First-principles data

Within PBE, HfTaNb2N4 in C2/m (uniaxial ε_[100] = +2%, ε_⊥ = 0) is found to have a density of states within about 0.2 eV of the Fermi level of 0.313 states/eV per atom, an energy relative to the unstrained cell of 5.739 meV/atom and a uniaxial stress, positive in tension of 8.412 GPa.
PtAgCuAl in Pmmm (+0.5% strain applied along the [010] axis) was studied in TPSS, where its density of states within about 0.2 eV of the Fermi level equals 0.362 states/eV per atom and its mean Fermi velocity equals 7.308 10⁵ m/s.
Tl2NiSnTe4 in I-42m was studied in PBEsol, where its density of states within about 0.2 eV of the Fermi level equals 0.809 states/eV per atom, its spin polarisation near the Fermi level equals -15.03 % and its largest spin moment on one atom equals 0.292 μB.
CuAl2CGe in P3m1 was studied in TPSS, where its density of states within about 0.2 eV of the Fermi level equals 0.253 states/eV per atom.
Co2PdSi6 in P-3m1 was studied in r2SCAN, where its density of states within about 0.2 eV of the Fermi level equals 0.239 states/eV per atom.
Within revPBE+D3(BJ), rock salt mercuric oxide in Fm-3m (remark: doubtful) is found to have a density of states within about 0.2 eV of the Fermi level of 0.246 states/eV per atom.
Co2Al in P-3m1 was studied in r²SCAN+rVV10, where its density of states within about 0.2 eV of the Fermi level equals 0.506 states/eV per atom, its spin polarisation near the Fermi level equals -33.52 % and its largest spin moment on one atom equals 2.238 μB.
Within rev-vdW-DF2, TaWCr2P4 in Amm2 (pressurized to 9 GPa) is found to have a density of states within about 0.2 eV of the Fermi level of 0.432 states/eV per atom.
Within r2SCAN, V2NbN3 in P-6 (+2.25% biaxial strain in the (0001) plane) (remark: doubtful: the average over energy may be far from the value at the Fermi level itself, and can even change the other way) is found to have a density of states within about 0.2 eV of the Fermi level of 0.256 states/eV per atom.
WTi2 in I4/mmm was studied in PBE, where its density of states within about 0.2 eV of the Fermi level equals 1.701 states/eV per atom and its mean Fermi velocity equals 2.747 10⁵ m/s.
TiCrCo4 in F-43m (biaxially strained by -0.75% in the (001) plane) was studied in PBE, where its density of states within about 0.2 eV of the Fermi level equals 1.450 states/eV per atom, its spin polarisation near the Fermi level equals -9.99 %, its largest spin moment on one atom equals 2.384 μB, its energy relative to the unstrained cell equals 1.258 meV/atom and its mean in-plane stress, positive in tension equals -1.876 GPa.
Within PBEsol, SrAg2Si2 in I4/mmm is found to have a density of states within about 0.2 eV of the Fermi level of 0.292 states/eV per atom.
PtNiGe2 in Pmn21 was studied in r2SCAN, where its density of states within about 0.2 eV of the Fermi level equals 0.319 states/eV per atom.
AuZn4Al5 in Cm was studied in rev-vdW-DF2, where its density of states within about 0.2 eV of the Fermi level equals 0.334 states/eV per atom.
ScTaN2 in P63/mmc (under +0.75% shear between [11-20] and [0001]) was studied in PBEsol, where its density of states within about 0.2 eV of the Fermi level equals 0.018 states/eV per atom, its energy relative to the unstrained cell equals 0.399 meV/atom and its shear stress equals 1.582 GPa.
Within r2SCAN, Ni3Al2Sb2 in Cm (under +1.2% shear between [001] and [010]) is found to have a density of states within about 0.2 eV of the Fermi level of 0.399 states/eV per atom.
Within r2SCAN, FeB-type titanium monosilicide (+1.5% strain applied along the [010] axis) is found to have a density of states within about 0.2 eV of the Fermi level of 0.270 states/eV per atom, an energy relative to the unstrained cell of 2.356 meV/atom and a uniaxial stress, positive in tension of 3.457 GPa.
Li3In2 in R-3m was studied in PW91, where its density of states within about 0.2 eV of the Fermi level equals 0.211 states/eV per atom.
PdHf2 in Fm-3m was studied in rev-vdW-DF2, where its density of states within about 0.2 eV of the Fermi level equals 1.494 states/eV per atom and its mean Fermi velocity equals 3.058 10⁵ m/s.
Within PBE, Be3InPAs2 in P-6m2 is found to have a density of states within about 0.2 eV of the Fermi level of 0.293 states/eV per atom.
Within RPBE, ordered CdS0.25Se0.5Te0.25 in C2/m is found to have a density of states within about 0.2 eV of the Fermi level of 0.120 states/eV per atom.
Within PBE+rVV10L, TiW5 in Cmmm is found to have a density of states within about 0.2 eV of the Fermi level of 0.489 states/eV per atom.
Within PBEsol, Sc4TiN4P in Cm (biaxially strained by -3% in the (100) plane) is found to have a density of states within about 0.2 eV of the Fermi level of 0.208 states/eV per atom and a mean in-plane stress, positive in tension of -12.39 GPa.
Within PBE, W in Im-3m is found to have a density of states within about 0.2 eV of the Fermi level of 0.447 states/eV per atom, a mean Fermi velocity of 8.242 10⁵ m/s, a shear modulus (Hill average) of 148.6 GPa, a Young's modulus (Hill average) of 384.1 GPa, an elastic constant C11 of 518.5 GPa and an elastic constant C12 of 203.5 GPa. Experiment gives it a shear modulus of 148 GPa (approximate, sample dependent), a Young's modulus of 400 GPa (bulk), a C11 of 512.6 GPa (single crystal, 293 K, ultrasonic) and a C12 of 204.5 GPa (single crystal, 298 K).